{"formula": "ω-Ti", "case": "(10-11) face, 11.4 Å thick film", "xc": "r2SCAN+rVV10", "E_vac − EF [eV]": 4.11, "experiment": "Ti (P63/mmc): work function 4.1 eV (polycrystal, preferred literature value)"}
{"formula": "Ti-Co-Al compound TiCoAl2", "sg": "No. 166", "xc": "PET-OMat-S (machine-learned potential)", "remark": "doubtful: the cell is unstable against strain in DFT", "K0 [GPa]": 113}
{"formula": "Nb2VO6", "sg": "P42/mnm", "case": "neutral Nb vacancy, 36-atom cell, from the pure elements", "xc": "r²SCAN", "remark": "not the ground state", "formation energy [eV]": 4.68}
{"formula": "Hf2Nb2CN2", "sg": "No. 44", "case": "(010) face, 6.7 Å thick film", "xc": "r²SCAN", "density of electronic states g(E) within roughly 0.2 eV on either side of the Fermi level [states/eV per atom]": 0.441}
{"formula": "BaCa3Al8", "sg": "R3m", "case": "neutral Al vacancy (site 3 of 4), 48-atom cell, from the pure elements", "xc": "r²SCAN", "formation energy [eV]": 1.22}
{"formula": "La-Ag-Zn compound LaAgZn2", "sg": "No. 225", "case": "tin incorporated on the zinc sublattice (Sn_Zn), 1 of 16 replaced", "xc": "rMS-RPBEl", "remark": "doubtful: it includes the strain energy of another functional's geometry", "ΔE_sub [eV]": -0.40}
{"formula": "W-Pd-Zn compound WPd6Zn", "sg": "No. 123", "case": "neutral palladium vacancy defect (Vac_Pd) (next to 8 Pd, 2 W and 2 Zn), 32 atoms/cell", "xc": "r2SCAN+SOC", "density of electronic states g(E) within roughly 0.4 eV on either side of the Fermi level [states/eV per atom]": 0.463}
{"formula": "MgZn3STe3", "sg": "Pm", "xc": "GGA-PBEsol", "heat of formation [eV/atom]": -0.56}
{"formula": "Ag-Pd-Au-Sn compound AgPdAu2Sn16", "sg": "No. 3", "xc": "rMS-RPBEl", "remark": "doubtful: it includes the strain energy of another functional's geometry", "heat of formation [eV/atom]": -0.14}
{"formula": "MgHfNiZn", "sg": "F-43m", "xc": "HSE", "density of electronic states g(E) within roughly 0.2 eV on either side of the Fermi level [states/eV per atom]": 0.408, "⟨vF⟩ [10⁵ m/s]": 5.148}
{"formula": "tungsten boride W2B", "sg": "No. 140", "case": "lead incorporated on the tungsten sublattice (Pb_W), dopant: Pb, 6.25%", "xc": "OFR2", "density of electronic states g(E) within roughly 0.4 eV on either side of the Fermi level [states/eV per atom]": 0.503}
{"formula": "Mg-Cu-Zn compound Mg5CuZn4", "sg": "No. 123", "case": "neutral antisite magnesium on the zinc sublattice (Mg_Zn) (14-fold site), 40 atoms per supercell, pure elements as reference", "xc": "r²SCAN", "formation energy [eV]": 0.30}
{"formula": "Ca3Au2Zn2Sb4", "sg": "P-3m1", "case": "Ba substituting for Ca (12-fold site), 1 in 9", "xc": "GGA-PBEsol", "density of electronic states g(E) within roughly 0.4 eV on either side of the Fermi level [states/eV per atom]": 0.149}
{"formula": "La-Pd-Sn compound La2Pd2Sn", "sg": "No. 127", "case": "(100) face, 11.7 Å thick film", "xc": "PET-MAD-S 1.6 (machine-learned potential)", "specific surface energy [J m-2]": 1.19}
{"formula": "KBO2", "sg": "No. 167", "case": "germanium incorporated on the boron sublattice (Ge_B), 1 of 12 replaced", "xc": "DD-r2SCANH", "calculated HOMO-LUMO gap [eV]": 5.092, "total magnetic moment per cell [μ_B]": 1, "max. atomic spin moment ms [μ_B]": 0.298}
{"formula": "Ag2HgO4", "sg": "I41/a", "case": "Zn substituting for Ag, 1 in 8", "xc": "DSH", "calculated width of the largest electronic gap close to EF [eV]": 1.505, "calculated HOMO-LUMO gap [eV]": 1.505, "total magnetic moment per cell [μ_B]": 1, "max. atomic spin moment ms [μ_B]": 0.261}
{"formula": "Ag-Sn-Bi compound AgSnBi", "sg": "No. 216", "xc": "r²SCAN", "density of electronic states g(E) within roughly 0.4 eV on either side of the Fermi level [states/eV per atom]": 0.364}
{"formula": "Mg6SeS2Te3", "sg": "No. 157", "xc": "r2SCAN-L", "CBM effective mass [mₑ]": 0.26}
{"formula": "manganese nickel germanide Mn2Ni5Ge", "sg": "No. 55", "case": "neutral antisite nickel on the germanium sublattice (Ni_Ge), 32 atoms/cell", "xc": "GGA-PBEsol", "density of electronic states g(E) within roughly 0.4 eV on either side of the Fermi level [states/eV per atom]": 0.715, "spin polarisation of the electronic states near the Fermi level [%]": 15.55, "total magnetic moment per cell [μ_B]": 36.59, "max. atomic spin moment ms [μ_B]": 3.302}
{"formula": "Ga8P7As", "sg": "Fmm2", "case": "Cd substituting for Ga (site 4 of 4), 1 in 24", "xc": "r²SCAN", "remark": "doubtful", "ΔE_sub [eV]": 1.48}
{"formula": "ordered In2Te0.25Se0.25S0.5", "sg": "No. 8", "xc": "MS-B86bl", "density of electronic states g(E) within roughly 0.4 eV on either side of the Fermi level [states/eV per atom]": 0.288}
{"formula": "nickel tantalum fluoride NiTa2F12", "sg": "No. 2", "xc": "LDA+U", "max. atomic spin moment ms [μ_B]": 1.781}
{"formula": "copper zinc lead sulfide Cu2ZnPbS4", "sg": "No. 31", "xc": "WC", "density of electronic states g(E) within roughly 0.4 eV on either side of the Fermi level [states/eV per atom]": 0.475}
{"formula": "zirconium titanium nitride Zr2TiN3", "sg": "No. 190", "xc": "MACE-MPA-0 (machine-learned potential)", "heat of formation [eV/atom]": -1.36}